Q: What does r2SCAN+rVV10 give for orthorhombic Y3BiTe2 (space group Immm)?
A: The ⟨q_Bader⟩(Y) is 1.66 e, the ⟨q_Bader⟩(Bi) is -1.81 e and the ⟨q_Bader⟩(Te) is -1.58 e.